DFT results

orthorhombic Ag1 Cl3 Na2 (Immm, no. 71) / r2SCAN / volume: 21.8 Å^3/atom
Zr3S4Se2 (P3m1) / rVV10 / volume: 24.1 Å^3/atom